Calculated properties

At the DFT (r2SCAN) level, Ti3Ta2NbFe3Ru3 (space group Cmm2) shows an E_form of -0.38 eV atom⁻¹.

At the PET-OMat-S (machine-learned potential) level, ordered Hf0.5Zr0.5TaN (space group Imma) shows an E_form of -1.17 eV atom⁻¹.

According to DFT (r2SCAN), CdHg2Se2Te (space group Imm2) has an E_form of -0.37 eV atom⁻¹.

According to DFT (LDA), RbK2Cu3Cl6 (space group C2/m) (remark: doubtful: it includes the strain energy of another functional's geometry) has an E_form of -1.23 eV atom⁻¹.

At the DFT (r2SCAN) level, Sr2IrNiO6 (space group I4/m) shows an E_form of -1.93 eV atom⁻¹.

At the OFR2 level, Ti3Ru4Ir (space group R-3m) (remark: doubtful: it includes the strain energy of another functional's geometry) shows an E_form of -0.47 eV atom⁻¹.

According to DFT (r2SCAN), half-Heusler MgCuSn has an E_form of -0.19 eV atom⁻¹.

At the r²SCAN+rVV10 level, HfSn2Se5Te (space group Cm) shows an E_form of -0.70 eV atom⁻¹.

According to LAK, Ag2CdSiSe4 (space group Pmn2_1) (remark: doubtful: it includes the strain energy of another functional's geometry) has an E_form of -0.48 eV atom⁻¹.

At the DFT (PBEsol) level, MgHgSe2 (space group P3m1) shows an E_form of -0.70 eV atom⁻¹.

At the hybrid DFT (HSE06) level, CaAg5Ga (space group I-4m2) shows an E_form of -0.17 eV atom⁻¹.

At the PET-MAD-S 1.6 (machine-learned potential) level, Zn6S5Se (space group C2/m) shows an E_form of -0.68 eV atom⁻¹.

According to OFR2, MgYZn2Ga (space group I-4m2) has an E_form of -0.37 eV atom⁻¹.

At the hybrid DFT (HSE06) level, Ti3VC2Sn2 (space group P3m1) (remark: doubtful: it includes the strain energy of another functional's geometry) shows an E_form of -0.73 eV atom⁻¹.

According to DFT (r2SCAN), TiAg2In4 (space group P4/mmm) has an E_form of -0.10 eV atom⁻¹.

At the SCAN level, Pt8B3C (space group P4/mmm) (remark: doubtful: it includes the strain energy of another functional's geometry) shows an E_form of 0.08 eV atom⁻¹.

According to DFT (PBEsol), MoCr7 (space group I4/mmm) has an E_form of 0.05 eV atom⁻¹.

At the DFT (r2SCAN) level, K2SF6 (space group Fm-3m) shows an E_form of -2.24 eV atom⁻¹.

At the SevenNet-l3i5 (machine-learned potential) level, Sn2TaNbO7 (space group Cm) shows an E_form of -2.13 eV atom⁻¹.

According to hybrid DFT (HSE06), Al7P3As4 (space group R3m) (remark: doubtful: it includes the strain energy of another functional's geometry) has an E_form of -0.67 eV atom⁻¹.

According to PET-OMAD-S (machine-learned potential), Ag2HgPbS2Te2 (space group Fmm2) has an E_form of -0.06 eV atom⁻¹.

According to PET-MAD-S 1.6 (machine-learned potential), Zr7TiC2N2 (space group Imm2) has an E_form of -1.07 eV atom⁻¹.

According to r²SCAN+D3(BJ), Ba2GeI6 (space group R-3m) has an E_form of -1.63 eV atom⁻¹.

At the DFT (PBEsol) level, Ag2Rh5 (space group I4/mmm) shows an E_form of 0.09 eV atom⁻¹.

At the r²SCAN+rVV10 level, TaV2N (space group C2/m) shows an E_form of -0.88 eV atom⁻¹.

According to r²SCAN+rVV10, V2Cr2Mo (space group Amm2) has an E_form of 0.03 eV atom⁻¹.

According to DFT (r2SCAN), Ga3AlN2Sb2 (space group Cm) has an E_form of -0.31 eV atom⁻¹.

According to LAK, CaScCu2Ge2 (space group P-3m1) has an E_form of -0.53 eV atom⁻¹.

According to DFT (PBEsol), KMg4SbBi2 (space group P4/mmm) has an E_form of -0.39 eV atom⁻¹.

At the DFT (r2SCAN) level, Sc2CuAl (space group Amm2) shows an E_form of -0.34 eV atom⁻¹.

According to PET-OMat-S (machine-learned potential), V6AlZn (space group Amm2) has an E_form of -0.07 eV atom⁻¹.

At the rSCAN level, BAl2P2As (space group P3m1) (remark: doubtful: it includes the strain energy of another functional's geometry) shows an E_form of -0.31 eV atom⁻¹.